First-principles data

Crystal	Space group	Method	Result
BaCoS2O8	No. 2	r2SCAN+U	calculated rate of change of the minimum vertical gap with the natural logarithm of volume -0.36 eV; logarithmic volume derivative of the magnetic moment 0.01; inverse volume compressibility 45.1 GPa
defect chalcopyrite zinc aluminum telluride	-	r2SCAN shifted to the HSE06 gap with spin–orbit coupling	ordinary index n_o at 589 nm (E ⊥ c) 2.98; index of refraction along c at a wavelength of 589 nm 2.99